Within DFT (r2SCAN), P42/nmc tetragonal Hf₀.₅Zr₀.₅O₂ containing 9.38% lanthanum and 9.38% vanadium on the metal sites (zero external stress, random alloy modelled by one Hf₁₃Zr₁₃La₃V₃O₆₄ SQS) (remark: the same calculation in r2SCAN+rVV10 missed its lab check; the tetragonal cell is distorted, and is tetragonal only on average) is found to have a mean static permittivity (at fixed strain) of 36.2, a lowest principal static permittivity (at fixed strain) of 25.6, a middle principal static permittivity (at fixed strain) of 37.4 and a highest principal static permittivity (at fixed strain) of 45.6.